{"compound": "Cu2O(100) with 5.6 bridging OH per nm² (a model of copper's native oxide)", "system": "bis(cyclopentadienyl)cobalt adsorbed, 1.43 nm² cell", "method": "r2SCAN+rVV10", "shortest distance from the molecule's H to the surface's Cu [Å]": 2.49, "elongation of the molecule's most stretched Co-C bond on adsorption [%]": 3, "net Bader charge of the adsorbed molecule [e]": 0.00}
{"compound": "bare copper(111)", "system": "tetrakis(dimethylamido)hafnium adsorbed on a full inhibitor layer of iodoethane (bound by EtI → C2H5* + I*; 2.7 per nm²), less one molecule per cell,, 1.48 nm² supercell", "method": "r2SCAN+rVV10", "shortest distance from the molecule's H to the surface's Cu [Å]": 2.56, "height of the precursor's Hf above the undisturbed layer's top heavy atom [Å]": 2.5, "net Bader charge of the adsorbed molecule [e]": 0.00}